Relaxed structures from a DFT study of these cases:
- methoxo(methyl)bis(methylcyclopentadienyl)hafnium adsorbed on amorphous Al2O3 with 7.2 F per nm²
- the reaction F* + Hf(MeCp)2Me(OMe) → OMe* + Hf(MeCp)2MeF (Hf(MeCp)2Me(OMe) = methoxo(methyl)bis(methylcyclopentadienyl)hafnium) on amorphous Al2O3 with 7.2 F per nm²
- the reaction F* + Hf(MeCp)2Me(OMe) → Me* + Hf(MeCp)2F(OMe) (Hf(MeCp)2Me(OMe) = methoxo(methyl)bis(methylcyclopentadienyl)hafnium) on amorphous Al2O3 with 7.2 F per nm²
- the reaction Hf(MeCp)2Me(OMe) → Hf(MeCp)2(OMe)* + Me* (Hf(MeCp)2Me(OMe) = methoxo(methyl)bis(methylcyclopentadienyl)hafnium) on amorphous Al2O3 with 7.2 F per nm²

They can include metastable forms and reference structures, such as a clean host or a free molecule. Learned potentials proposed many of the starting structures, and made any amorphous part.

A slab (Al72C14F16H32HfO107), relaxed in r2SCAN+rVV10 with the first 104 atoms held:
242
Lattice="14.9465 0 0 -0.4733 14.8365 0 0 0 35" pbc="T T F"
H 10.179 3.767 6
H 2.469 11.185 6
H 1.038 0.044 6.198
H 8.275 7.462 6.198
H 3.041 3.541 6.731
H 10.277 10.959 6.731
O 0.355 0.411 6.761
O 10.582 3.503 6.828
O 7.592 7.829 6.761
O 2.872 10.921 6.828
H 12.92 3.476 7.071
H 5.21 10.894 7.071
O 3.419 3.941 7.52
O 10.655 11.36 7.52
H 5.532 0.909 7.611
H 12.769 8.327 7.611
O 12.959 4.206 7.703
H 6.51 6.627 7.696
O 5.249 11.624 7.703
H 13.746 14.045 7.696
O 0.908 3.279 7.923
O 9.609 5.759 7.856
O 8.144 10.697 7.923
O 1.899 13.177 7.856
O 2.869 1.349 8.008
O 5.553 1.782 8.013
O 10.106 8.767 8.008
O 12.79 9.2 8.013
O 9.796 0.95 8.106
Al 0.861 1.464 8.097
Al 9.611 2.621 8.104
O 7.967 3.343 8.13
Al 11.228 4.802 8.081
O 2.086 8.368 8.106
Al 8.097 8.882 8.097
Al 1.901 10.039 8.104
O 0.257 10.761 8.13
Al 3.518 12.22 8.081
O 6.422 5.827 8.281
O 13.659 13.245 8.281
Al 8.092 5.105 8.485
Al 0.382 12.523 8.485
Al 4.02 2.601 8.626
O 11.853 6.381 8.639
Al 11.257 10.019 8.626
O 4.143 13.8 8.639
O 14.058 1.818 8.656
O 6.348 9.236 8.656
Al 2.06 4.405 8.78
Al 10.14 7.227 8.85
Al 9.296 11.824 8.78
Al 2.43 14.646 8.85
Al 14.329 3.702 8.858
Al 6.62 11.12 8.858
O 3.364 5.818 9.201
O 10.6 13.236 9.201
Al 6.812 2.434 9.336
O 10.482 3.667 9.326
Al 14.048 9.853 9.336
O 2.772 11.086 9.326
Al 10.332 0.011 9.432
O 1.192 0.202 9.424
Al 2.622 7.429 9.432
O 8.428 7.62 9.424
O 5.396 3.583 9.509
O 0.506 5.039 9.528
Al 5.085 5.312 9.5
O 12.633 11.001 9.509
O 7.743 12.458 9.528
Al 12.322 12.73 9.5
O 2.82 3.28 9.972
O 10.057 10.698 9.972
Al 12.64 7.015 10.114
Al 4.93 14.433 10.114
O 6.635 0.832 10.174
Al 13.199 1.684 10.16
O 8.344 5.219 10.245
O 13.872 8.251 10.174
Al 5.489 9.102 10.16
O 0.634 12.638 10.245
O 11.574 0.961 10.329
O 3.864 8.38 10.329
O 13.266 3.426 10.36
O 5.556 10.844 10.36
O 3.74 0.205 10.503
O 10.977 7.623 10.503
O 8.234 2.634 10.619
O 0.524 10.052 10.619
Al 7.493 6.852 10.739
O 1.411 7.275 10.674
Al -0.216 14.27 10.739
O 8.648 14.694 10.674
Al 9.451 3.925 10.782
Al 1.741 11.344 10.782
O 5.783 6.028 10.955
O 13.02 13.446 10.955
O 13.334 5.786 11.122
O 5.624 13.205 11.122
Al 0.322 5.853 11.183
Al 7.559 13.271 11.183
O 14.385 0.993 11.252
O 6.675 8.411 11.252
Al 7.978 1.094 11.604
Al 0.268 8.512 11.604
Al 2.64 3.566 11.683
Al 12.524 4.329 11.688
Al 9.867 10.995 11.687
Al 4.809 11.751 11.697
O 10.743 4.411 11.884
O 3.019 11.839 11.885
Al 2.883 0.305 12.045
Al 11.03 0.942 12.046
Al 10.115 7.735 12.043
Al 3.326 8.359 12.046
O 1.095 4.442 12.209
O 8.537 6.924 12.22
O 8.333 11.879 12.229
O 0.823 14.347 12.224
O 9.532 1.72 12.532
O 2.746 2 12.471
O 1.826 9.131 12.534
O 9.979 9.428 12.476
O 7.216 14.531 12.647
O 12.346 2.009 12.665
O 3.967 4.271 12.658
Al 5.17 5.693 12.685
O -0.029 7.121 12.653
O 4.635 9.414 12.66
O 11.204 11.697 12.665
Al 12.42 13.111 12.689
Al 13.984 1.245 12.906
Al 6.264 8.664 12.906
O 3.698 6.896 12.986
O 10.939 14.322 12.989
O 11.184 6.811 13.102
O 3.474 14.231 13.109
O 5.39 1.938 13.304
O 6.647 4.772 13.318
O 12.621 9.359 13.309
O 13.903 12.19 13.331
O 12.683 4.549 13.507
O 4.985 11.943 13.478
O 6.191 7.08 13.585
O 13.431 14.499 13.587
Al 10.843 5.006 13.693
Al 7.779 6.242 13.732
Al 3.212 12.441 13.726
Al 0.087 13.671 13.746
Al 3.73 2.812 13.935
F 9.08 4.984 13.893
O 6.694 9.983 13.945
Al 10.954 10.252 13.944
O 14.389 2.575 13.953
Al 0.692 3.86 13.959
Al 7.89 11.303 13.985
F 1.415 12.449 13.952
Al 6.382 3.206 14.057
Al 13.627 10.618 14.056
Al 4.885 0.444 14.192
Al 12.105 7.882 14.2
Al 9.394 2.158 14.274
Al 1.709 9.588 14.271
Al 4.821 10.316 14.34
Al 12.502 2.831 14.374
Al 0.222 7.041 14.39
Al 7.434 14.402 14.381
O 10.752 3.233 14.479
O 3.051 10.663 14.504
O 7.777 2.451 14.62
O 0.064 9.807 14.585
O 2.087 3.132 14.68
Al 3.458 7.203 14.731
O 9.302 10.557 14.694
Al 10.655 14.599 14.728
O 0.053 5.285 14.78
O 9.478 0.389 14.851
O 1.797 7.814 14.866
O 7.295 12.696 14.894
O 8.689 7.167 15.01
O 13.491 7.168 15.022
O 0.954 14.629 15.037
O 5.801 14.63 15.024
O 3.687 1.352 15.082
F 4.992 3.64 15.059
Al 13.155 5.397 15.113
O 10.905 8.782 15.069
F 12.237 11.062 15.06
F 12.139 1.163 15.173
F 4.453 8.605 15.154
O 11.326 5.75 15.369
O 3.621 13.187 15.42
Al 9.205 8.867 15.61
Al 1.991 1.477 15.659
F 3.845 5.926 15.678
Al 5.481 12.934 15.652
F 11.015 13.317 15.679
F 13.028 3.779 15.861
F 5.337 11.143 15.878
Al 9.801 6.267 16.136
Al 2.067 13.69 16.129
F 7.932 9.325 16.595
F 0.817 2.026 16.706
F 9.043 4.994 16.865
F 1.323 12.416 16.879
H 5.193 0.301 17.025
F 2.694 0.239 17.141
F 9.928 7.679 17.114
H 8.199 11.659 17.123
H 5.773 9.068 17.42
O 5.649 13.301 17.442
H 8.2 14.472 17.386
H 3.555 11.108 17.51
C 5.185 14.619 17.856
H 4.429 8.162 18.121
H 9.799 14.339 18.101
H 6.501 0.373 18.217
C 8.174 11.767 18.197
C 8.729 14.298 18.325
C 5.261 8.832 18.351
C 3.888 11.038 18.535
H 4.442 14.517 18.647
H 7.752 9.699 18.858
C 8.378 12.973 18.913
H 8.974 0.282 19.007
H 5.957 8.276 18.979
C 4.751 10.045 19.061
C 7.923 10.729 19.119
Hf 5.983 12.233 19.296
H 2.851 12.764 19.48
C 3.512 11.915 19.576
C 8.252 12.668 20.288
C 7.961 11.29 20.42
C 4.896 10.324 20.45
H 6.384 14.74 20.598
C 4.13 11.467 20.768
C 5.735 13.885 20.819
H 4.705 14.252 20.871
H 5.473 9.729 21.143
H 8.352 13.374 21.097
H 7.821 10.76 21.349
H 4.04 11.925 21.739
H 5.999 13.553 21.828

A slab (Al72C14F16H32HfO107), relaxed in r2SCAN+rVV10 with the first 104 atoms held:
242
Lattice="14.9465 0 0 -0.4733 14.8365 0 0 0 35" pbc="T T F"
H 10.179 3.767 6
H 2.469 11.185 6
H 1.038 0.044 6.198
H 8.275 7.462 6.198
H 3.041 3.541 6.731
H 10.277 10.959 6.731
O 0.355 0.411 6.761
O 10.582 3.503 6.828
O 7.592 7.829 6.761
O 2.872 10.921 6.828
H 12.92 3.476 7.071
H 5.21 10.894 7.071
O 3.419 3.941 7.52
O 10.655 11.36 7.52
H 5.532 0.909 7.611
H 12.769 8.327 7.611
O 12.959 4.206 7.703
H 6.51 6.627 7.696
O 5.249 11.624 7.703
H 13.746 14.045 7.696
O 0.908 3.279 7.923
O 9.609 5.759 7.856
O 8.144 10.697 7.923
O 1.899 13.177 7.856
O 2.869 1.349 8.008
O 5.553 1.782 8.013
O 10.106 8.767 8.008
O 12.79 9.2 8.013
O 9.796 0.95 8.106
Al 0.861 1.464 8.097
Al 9.611 2.621 8.104
O 7.967 3.343 8.13
Al 11.228 4.802 8.081
O 2.086 8.368 8.106
Al 8.097 8.882 8.097
Al 1.901 10.039 8.104
O 0.257 10.761 8.13
Al 3.518 12.22 8.081
O 6.422 5.827 8.281
O 13.659 13.245 8.281
Al 8.092 5.105 8.485
Al 0.382 12.523 8.485
Al 4.02 2.601 8.626
O 11.853 6.381 8.639
Al 11.257 10.019 8.626
O 4.143 13.8 8.639
O 14.058 1.818 8.656
O 6.348 9.236 8.656
Al 2.06 4.405 8.78
Al 10.14 7.227 8.85
Al 9.296 11.824 8.78
Al 2.43 14.646 8.85
Al 14.329 3.702 8.858
Al 6.62 11.12 8.858
O 3.364 5.818 9.201
O 10.6 13.236 9.201
Al 6.812 2.434 9.336
O 10.482 3.667 9.326
Al 14.048 9.853 9.336
O 2.772 11.086 9.326
Al 10.332 0.011 9.432
O 1.192 0.202 9.424
Al 2.622 7.429 9.432
O 8.428 7.62 9.424
O 5.396 3.583 9.509
O 0.506 5.039 9.528
Al 5.085 5.312 9.5
O 12.633 11.001 9.509
O 7.743 12.458 9.528
Al 12.322 12.73 9.5
O 2.82 3.28 9.972
O 10.057 10.698 9.972
Al 12.64 7.015 10.114
Al 4.93 14.433 10.114
O 6.635 0.832 10.174
Al 13.199 1.684 10.16
O 8.344 5.219 10.245
O 13.872 8.251 10.174
Al 5.489 9.102 10.16
O 0.634 12.638 10.245
O 11.574 0.961 10.329
O 3.864 8.38 10.329
O 13.266 3.426 10.36
O 5.556 10.844 10.36
O 3.74 0.205 10.503
O 10.977 7.623 10.503
O 8.234 2.634 10.619
O 0.524 10.052 10.619
Al 7.493 6.852 10.739
O 1.411 7.275 10.674
Al -0.216 14.27 10.739
O 8.648 14.694 10.674
Al 9.451 3.925 10.782
Al 1.741 11.344 10.782
O 5.783 6.028 10.955
O 13.02 13.446 10.955
O 13.334 5.786 11.122
O 5.624 13.205 11.122
Al 0.322 5.853 11.183
Al 7.559 13.271 11.183
O 14.385 0.993 11.252
O 6.675 8.411 11.252
Al 7.978 1.094 11.604
Al 0.268 8.512 11.604
Al 2.64 3.564 11.683
Al 12.524 4.33 11.688
Al 9.869 10.994 11.687
Al 4.809 11.752 11.695
O 10.743 4.411 11.884
O 3.019 11.841 11.884
Al 2.885 0.303 12.047
Al 11.03 0.942 12.046
Al 10.113 7.736 12.043
Al 3.324 8.357 12.046
O 1.094 4.441 12.208
O 8.536 6.924 12.221
O 8.335 11.879 12.226
O 0.824 14.346 12.225
O 9.532 1.721 12.531
O 2.744 1.999 12.473
O 1.826 9.132 12.532
O 9.975 9.429 12.479
O 7.214 14.533 12.645
O 12.346 2.009 12.665
O 3.965 4.269 12.66
Al 5.167 5.691 12.686
O -0.03 7.121 12.652
O 4.634 9.41 12.661
O 11.203 11.696 12.668
Al 12.419 13.11 12.689
Al 13.983 1.244 12.906
Al 6.264 8.66 12.905
O 3.697 6.896 12.987
O 10.939 14.322 12.989
O 11.18 6.811 13.103
O 3.472 14.231 13.117
O 5.383 1.934 13.315
O 6.644 4.769 13.32
O 12.61 9.357 13.318
O 13.901 12.187 13.334
O 12.682 4.55 13.507
O 4.986 11.942 13.474
O 6.188 7.077 13.585
O 13.431 14.498 13.587
Al 10.841 5.008 13.692
Al 7.776 6.24 13.733
Al 3.215 12.439 13.725
Al 0.086 13.67 13.746
Al 3.727 2.81 13.94
F 9.079 4.984 13.894
O 6.697 9.98 13.938
Al 10.949 10.248 13.95
O 14.388 2.575 13.954
Al 0.689 3.862 13.957
Al 7.89 11.302 13.979
F 1.416 12.45 13.952
Al 6.378 3.204 14.061
Al 13.621 10.615 14.059
Al 4.88 0.442 14.21
Al 12.095 7.878 14.21
Al 9.393 2.161 14.273
Al 1.708 9.588 14.27
Al 4.822 10.311 14.335
Al 12.5 2.832 14.374
Al 0.22 7.046 14.39
Al 7.433 14.405 14.377
O 10.751 3.234 14.479
O 3.052 10.662 14.501
O 7.775 2.449 14.621
O 0.061 9.801 14.578
O 2.08 3.128 14.681
Al 3.459 7.204 14.733
O 9.296 10.556 14.701
Al 10.654 14.599 14.727
O 9.478 0.392 14.847
O 0.051 5.288 14.779
O 1.798 7.816 14.866
O 7.301 12.699 14.882
O 8.681 7.166 15.014
O 13.489 7.17 15.025
O 0.952 14.627 15.039
O 5.803 14.63 15.031
O 3.681 1.352 15.094
F 4.99 3.638 15.065
Al 13.155 5.399 15.113
O 10.893 8.779 15.077
F 12.233 11.061 15.066
F 12.138 1.164 15.173
F 4.456 8.604 15.163
O 11.325 5.755 15.369
O 3.627 13.184 15.424
Al 9.19 8.867 15.617
Al 5.493 12.927 15.641
Al 1.985 1.475 15.656
F 3.841 5.913 15.661
F 11.007 13.318 15.681
F 13.027 3.78 15.862
F 5.349 11.141 15.858
Al 9.798 6.267 16.138
Al 2.063 13.677 16.124
F 7.917 9.324 16.606
F 0.829 2.013 16.726
F 1.305 12.388 16.839
F 9.047 4.988 16.864
F 9.916 7.676 17.122
H 8.423 11.726 17.088
F 2.699 0.205 17.156
H 4.985 0.155 17.262
H 8.334 14.507 17.288
O 5.712 13.276 17.43
H 3.606 11.256 17.482
H 6.691 0.465 17.651
H 5.595 9.464 17.845
C 5.372 14.638 17.825
C 8.378 11.84 18.162
H 9.863 14.523 18.15
C 8.783 14.402 18.277
C 4.054 10.98 18.425
C 5.09 10.031 18.614
H 8.087 9.754 18.841
H 8.903 0.382 18.908
C 8.487 13.065 18.87
H 5.11 14.655 18.882
C 8.2 10.796 19.094
Hf 6.141 12.146 19.228
H 2.701 13.408 19.317
C 3.685 11.515 19.677
H 1.627 12.07 19.665
C 2.594 12.506 19.925
C 5.346 9.957 20.008
C 8.363 12.766 20.245
C 8.174 11.372 20.388
H 6.065 9.311 20.485
C 4.497 10.881 20.655
H 6.272 14.526 20.807
C 5.698 13.598 20.903
H 2.565 12.806 20.972
H 8.399 13.485 21.048
H 4.64 13.869 20.963
H 8.043 10.844 21.321
H 4.462 11.081 21.715
H 5.967 13.173 21.876

A slab (Al72C14F16H32HfO107), relaxed in r2SCAN+rVV10 with the first 104 atoms held:
242
Lattice="14.9465 0 0 -0.4733 14.8365 0 0 0 35" pbc="T T F"
H 10.179 3.767 6
H 2.469 11.185 6
H 1.038 0.044 6.198
H 8.275 7.462 6.198
H 3.041 3.541 6.731
H 10.277 10.959 6.731
O 0.355 0.411 6.761
O 10.582 3.503 6.828
O 7.592 7.829 6.761
O 2.872 10.921 6.828
H 12.92 3.476 7.071
H 5.21 10.894 7.071
O 3.419 3.941 7.52
O 10.655 11.36 7.52
H 5.532 0.909 7.611
H 12.769 8.327 7.611
O 12.959 4.206 7.703
H 6.51 6.627 7.696
O 5.249 11.624 7.703
H 13.746 14.045 7.696
O 0.908 3.279 7.923
O 9.609 5.759 7.856
O 8.144 10.697 7.923
O 1.899 13.177 7.856
O 2.869 1.349 8.008
O 5.553 1.782 8.013
O 10.106 8.767 8.008
O 12.79 9.2 8.013
O 9.796 0.95 8.106
Al 0.861 1.464 8.097
Al 9.611 2.621 8.104
O 7.967 3.343 8.13
Al 11.228 4.802 8.081
O 2.086 8.368 8.106
Al 8.097 8.882 8.097
Al 1.901 10.039 8.104
O 0.257 10.761 8.13
Al 3.518 12.22 8.081
O 6.422 5.827 8.281
O 13.659 13.245 8.281
Al 8.092 5.105 8.485
Al 0.382 12.523 8.485
Al 4.02 2.601 8.626
O 11.853 6.381 8.639
Al 11.257 10.019 8.626
O 4.143 13.8 8.639
O 14.058 1.818 8.656
O 6.348 9.236 8.656
Al 2.06 4.405 8.78
Al 10.14 7.227 8.85
Al 9.296 11.824 8.78
Al 2.43 14.646 8.85
Al 14.329 3.702 8.858
Al 6.62 11.12 8.858
O 3.364 5.818 9.201
O 10.6 13.236 9.201
Al 6.812 2.434 9.336
O 10.482 3.667 9.326
Al 14.048 9.853 9.336
O 2.772 11.086 9.326
Al 10.332 0.011 9.432
O 1.192 0.202 9.424
Al 2.622 7.429 9.432
O 8.428 7.62 9.424
O 5.396 3.583 9.509
O 0.506 5.039 9.528
Al 5.085 5.312 9.5
O 12.633 11.001 9.509
O 7.743 12.458 9.528
Al 12.322 12.73 9.5
O 2.82 3.28 9.972
O 10.057 10.698 9.972
Al 12.64 7.015 10.114
Al 4.93 14.433 10.114
O 6.635 0.832 10.174
Al 13.199 1.684 10.16
O 8.344 5.219 10.245
O 13.872 8.251 10.174
Al 5.489 9.102 10.16
O 0.634 12.638 10.245
O 11.574 0.961 10.329
O 3.864 8.38 10.329
O 13.266 3.426 10.36
O 5.556 10.844 10.36
O 3.74 0.205 10.503
O 10.977 7.623 10.503
O 8.234 2.634 10.619
O 0.524 10.052 10.619
Al 7.493 6.852 10.739
O 1.411 7.275 10.674
Al -0.216 14.27 10.739
O 8.648 14.694 10.674
Al 9.451 3.925 10.782
Al 1.741 11.344 10.782
O 5.783 6.028 10.955
O 13.02 13.446 10.955
O 13.334 5.786 11.122
O 5.624 13.205 11.122
Al 0.322 5.853 11.183
Al 7.559 13.271 11.183
O 14.385 0.993 11.252
O 6.675 8.411 11.252
Al 7.978 1.094 11.604
Al 0.268 8.512 11.604
Al 2.645 3.562 11.683
Al 12.52 4.331 11.686
Al 9.869 10.994 11.686
Al 4.813 11.751 11.697
O 10.738 4.412 11.888
O 3.024 11.842 11.877
Al 2.885 0.303 12.046
Al 11.025 0.946 12.042
Al 10.112 7.736 12.043
Al 3.326 8.354 12.044
O 1.094 4.439 12.202
O 8.533 6.926 12.23
O 8.332 11.872 12.218
O 0.818 14.358 12.233
O 9.527 1.723 12.537
O 2.752 1.998 12.476
O 1.826 9.124 12.526
O 9.975 9.428 12.475
O -0.034 7.118 12.649
O 7.216 14.534 12.643
O 12.345 2.012 12.664
O 3.968 4.267 12.665
Al 5.172 5.692 12.688
O 4.636 9.407 12.658
O 11.203 11.697 12.668
Al 12.42 13.109 12.692
Al 13.981 1.243 12.906
Al 6.264 8.662 12.905
O 3.694 6.889 12.982
O 10.942 14.326 12.977
O 11.174 6.811 13.108
O 3.472 14.235 13.114
O 5.383 1.939 13.339
O 6.647 4.773 13.336
O 12.597 9.354 13.313
O 13.897 12.189 13.342
O 12.681 4.546 13.506
O 4.986 11.933 13.479
O 6.183 7.08 13.587
O 13.434 14.502 13.596
Al 10.838 5.009 13.696
Al 3.206 12.432 13.715
Al 7.774 6.261 13.754
Al 0.089 13.673 13.761
Al 3.737 2.813 13.94
Al 0.678 3.874 13.939
F 9.08 5.013 13.93
Al 10.946 10.244 13.947
F 1.409 12.452 13.917
O 14.39 2.569 13.962
O 6.698 9.967 13.955
Al 7.892 11.288 13.973
Al 6.383 3.209 14.081
Al 13.615 10.611 14.053
Al 4.871 0.434 14.225
Al 12.089 7.88 14.215
Al 9.391 2.152 14.28
Al 1.7 9.579 14.263
Al 4.805 10.296 14.342
Al 12.494 2.832 14.37
Al 0.209 7.056 14.388
Al 7.428 14.389 14.376
O 10.745 3.233 14.48
O 0.045 9.764 14.55
O 3.037 10.654 14.477
O 7.783 2.47 14.656
O 2.064 3.127 14.662
Al 3.446 7.191 14.727
O 9.301 10.555 14.691
Al 10.657 14.599 14.714
O 9.477 0.377 14.846
O 0.045 5.291 14.774
O 1.79 7.809 14.864
O 7.297 12.684 14.857
O 13.482 7.169 15.027
O 5.8 14.624 15.022
O 3.675 1.356 15.111
F 4.988 3.642 15.082
Al 13.15 5.399 15.112
O 8.659 7.199 15.058
O 10.899 8.782 15.093
F 12.236 11.049 15.071
O 0.967 14.631 15.071
F 12.132 1.169 15.173
F 4.438 8.587 15.154
O 11.322 5.746 15.369
O 3.618 13.162 15.395
Al 1.974 1.492 15.593
Al 5.468 12.892 15.605
F 11.086 13.318 15.635
F 3.814 5.896 15.657
Al 9.215 8.897 15.671
F 13.026 3.777 15.861
F 5.297 11.097 15.868
Al 9.794 6.26 16.143
Al 2.075 13.632 16.153
F 1.223 12.318 16.705
F 0.995 1.966 16.843
F 8.121 9.465 16.798
F 9.047 4.962 16.852
H 8.703 1.92 17.133
F 9.975 7.627 17.153
H 9.277 12.117 17.325
F 2.39 14.831 17.296
H 6.93 13.044 17.4
H 4.888 1.437 17.454
H 5.564 14.332 17.492
H 6.475 2.225 17.556
C 5.882 13.297 17.564
H 10.298 1.37 17.712
C 9.256 1.548 18.002
C 5.554 2.008 18.101
H 5.282 12.604 18.148
H 10.22 13.399 18.095
C 9.772 12.418 18.249
H 5.064 2.965 18.294
H 10.586 11.708 18.419
O 8.68 0.369 18.488
H 7.256 11.015 18.744
H 9.247 2.338 18.76
C 5.816 1.288 19.385
C 8.83 12.425 19.404
H 3.786 14.542 19.379
C 7.627 11.689 19.505
Hf 6.973 14.164 19.535
C 5.091 0.174 19.888
C 6.799 1.607 20.349
H 7.524 2.404 20.262
C 8.966 13.164 20.608
C 7.026 11.959 20.759
H 9.779 13.837 20.84
H 6.105 11.534 21.128
C 5.149 14.649 21.146
C 6.695 0.698 21.429
C 7.864 12.865 21.449
H 4.801 13.848 21.779
H 7.296 0.709 22.324
H 7.7 13.25 22.443

A slab (Al72C14F16H32HfO107), relaxed in r2SCAN+rVV10 with the first 104 atoms held:
242
Lattice="14.9465 0 0 -0.4733 14.8365 0 0 0 35" pbc="T T F"
H 10.179 3.767 6
H 2.469 11.185 6
H 1.038 0.044 6.198
H 8.275 7.462 6.198
H 3.041 3.541 6.731
H 10.277 10.959 6.731
O 0.355 0.411 6.761
O 10.582 3.503 6.828
O 7.592 7.829 6.761
O 2.872 10.921 6.828
H 12.92 3.476 7.071
H 5.21 10.894 7.071
O 3.419 3.941 7.52
O 10.655 11.36 7.52
H 5.532 0.909 7.611
H 12.769 8.327 7.611
O 12.959 4.206 7.703
H 6.51 6.627 7.696
O 5.249 11.624 7.703
H 13.746 14.045 7.696
O 0.908 3.279 7.923
O 9.609 5.759 7.856
O 8.144 10.697 7.923
O 1.899 13.177 7.856
O 2.869 1.349 8.008
O 5.553 1.782 8.013
O 10.106 8.767 8.008
O 12.79 9.2 8.013
O 9.796 0.95 8.106
Al 0.861 1.464 8.097
Al 9.611 2.621 8.104
O 7.967 3.343 8.13
Al 11.228 4.802 8.081
O 2.086 8.368 8.106
Al 8.097 8.882 8.097
Al 1.901 10.039 8.104
O 0.257 10.761 8.13
Al 3.518 12.22 8.081
O 6.422 5.827 8.281
O 13.659 13.245 8.281
Al 8.092 5.105 8.485
Al 0.382 12.523 8.485
Al 4.02 2.601 8.626
O 11.853 6.381 8.639
Al 11.257 10.019 8.626
O 4.143 13.8 8.639
O 14.058 1.818 8.656
O 6.348 9.236 8.656
Al 2.06 4.405 8.78
Al 10.14 7.227 8.85
Al 9.296 11.824 8.78
Al 2.43 14.646 8.85
Al 14.329 3.702 8.858
Al 6.62 11.12 8.858
O 3.364 5.818 9.201
O 10.6 13.236 9.201
Al 6.812 2.434 9.336
O 10.482 3.667 9.326
Al 14.048 9.853 9.336
O 2.772 11.086 9.326
Al 10.332 0.011 9.432
O 1.192 0.202 9.424
Al 2.622 7.429 9.432
O 8.428 7.62 9.424
O 5.396 3.583 9.509
O 0.506 5.039 9.528
Al 5.085 5.312 9.5
O 12.633 11.001 9.509
O 7.743 12.458 9.528
Al 12.322 12.73 9.5
O 2.82 3.28 9.972
O 10.057 10.698 9.972
Al 12.64 7.015 10.114
Al 4.93 14.433 10.114
O 6.635 0.832 10.174
Al 13.199 1.684 10.16
O 8.344 5.219 10.245
O 13.872 8.251 10.174
Al 5.489 9.102 10.16
O 0.634 12.638 10.245
O 11.574 0.961 10.329
O 3.864 8.38 10.329
O 13.266 3.426 10.36
O 5.556 10.844 10.36
O 3.74 0.205 10.503
O 10.977 7.623 10.503
O 8.234 2.634 10.619
O 0.524 10.052 10.619
Al 7.493 6.852 10.739
O 1.411 7.275 10.674
Al -0.216 14.27 10.739
O 8.648 14.694 10.674
Al 9.451 3.925 10.782
Al 1.741 11.344 10.782
O 5.783 6.028 10.955
O 13.02 13.446 10.955
O 13.334 5.786 11.122
O 5.624 13.205 11.122
Al 0.322 5.853 11.183
Al 7.559 13.271 11.183
O 14.385 0.993 11.252
O 6.675 8.411 11.252
Al 7.978 1.094 11.604
Al 0.268 8.512 11.604
Al 2.638 3.575 11.683
Al 12.525 4.328 11.691
Al 9.876 10.99 11.685
Al 4.811 11.751 11.688
O 10.741 4.41 11.885
O 3.037 11.83 11.874
Al 2.871 0.318 12.041
Al 11.036 0.944 12.043
Al 10.111 7.734 12.043
Al 3.328 8.357 12.043
O 1.097 4.454 12.21
O 8.531 6.926 12.225
O 8.333 11.867 12.212
O 0.816 14.354 12.231
O 9.538 1.715 12.529
O 2.735 2.011 12.468
O 1.83 9.132 12.518
O 9.965 9.425 12.476
O 12.346 2.007 12.665
O 3.968 4.279 12.657
Al 5.174 5.692 12.688
O -0.036 7.125 12.651
O 4.637 9.428 12.661
O 11.2 11.693 12.672
Al 12.418 13.113 12.693
O 7.209 14.539 12.652
Al 13.991 1.241 12.907
Al 6.274 8.667 12.905
O 3.705 6.905 12.989
O 10.944 14.322 12.981
O 11.171 6.809 13.105
O 3.477 14.228 13.08
O 5.384 1.934 13.293
O 6.651 4.774 13.328
O 12.59 9.346 13.309
O 13.871 12.187 13.339
O 12.677 4.554 13.508
O 4.968 11.968 13.505
O 6.19 7.088 13.589
O 13.441 14.502 13.604
Al 10.841 5.006 13.694
Al 7.778 6.252 13.748
Al 3.113 12.451 13.692
F 1.351 12.351 13.805
Al 0.098 13.659 13.779
O 14.382 2.592 13.926
Al 3.716 2.825 13.945
F 9.078 4.992 13.905
Al 6.378 3.196 14.044
Al 0.691 3.862 13.967
O 6.676 9.998 13.95
Al 10.945 10.237 13.951
Al 13.605 10.608 14.035
Al 7.919 11.284 13.964
Al 4.853 0.458 14.192
Al 12.085 7.87 14.217
Al 9.402 2.158 14.269
Al 1.689 9.569 14.251
Al 12.507 2.831 14.37
Al 0.206 7.04 14.389
Al 4.788 10.259 14.36
Al 7.438 14.455 14.39
O 10.752 3.233 14.478
O 0.041 9.778 14.548
O 3.034 10.653 14.465
O 7.763 2.385 14.575
O 2.085 3.145 14.688
Al 3.441 7.185 14.734
O 9.306 10.55 14.698
Al 10.665 14.597 14.721
O 0.043 5.288 14.782
O 1.788 7.804 14.845
O 7.274 12.704 14.786
O 9.491 0.392 14.861
O 8.672 7.184 15.034
O 13.481 7.169 15.029
O 5.768 14.588 15.023
O 3.669 1.366 15.055
F 5.002 3.636 15.056
Al 13.15 5.396 15.119
O 10.897 8.778 15.093
F 12.244 11.034 15.082
Al 5.42 12.818 15.116
O 1.04 14.524 15.053
F 12.143 1.159 15.174
F 4.436 8.598 15.173
O 3.599 13.167 15.35
O 11.32 5.753 15.369
Al 1.962 1.41 15.634
F 10.992 13.273 15.623
F 3.841 5.904 15.663
Al 9.208 8.877 15.672
F 13.023 3.776 15.861
F 5.304 11.193 15.863
Al 9.79 6.257 16.139
Al 2.164 13.637 16.365
F 0.605 1.938 16.478
H 2.458 10.232 16.587
F 0.986 12.382 16.641
F 8.014 9.405 16.706
H 13.358 12.91 16.691
F 9.023 4.96 16.814
H 14.156 14.491 16.904
F 2.598 0.434 17.099
F 9.943 7.645 17.137
H -0.181 9.89 17.096
C 13.548 13.728 17.388
C 2.016 9.885 17.509
H 12.577 14.181 17.61
H 4.546 14.125 17.679
C 0.628 9.756 17.797
O 2.835 13.002 17.975
H 4.635 8.688 18.306
H 4.71 10.44 18.281
C 3.995 13.639 18.494
C 2.755 9.63 18.679
C 14.152 13.247 18.662
C 4.244 9.591 18.783
H 13.129 11.307 18.974
Hf 1.332 11.787 18.953
H 4.642 12.909 18.979
H 1.044 0.072 19.231
C 0.518 9.41 19.163
H 3.728 14.414 19.215
C 13.81 12.06 19.343
C 0.119 13.959 19.483
H 14.545 9.239 19.701
C 1.816 9.366 19.71
H 4.572 9.579 19.821
H 3.757 11.499 20.483
C 14.467 12.058 20.603
H 2.067 9.158 20.739
C 2.796 11.978 20.683
C 0.279 13.245 20.693
H 3.004 13.02 20.939
H 14.393 11.294 21.362
H 0.888 13.541 21.529
H 2.398 11.511 21.591
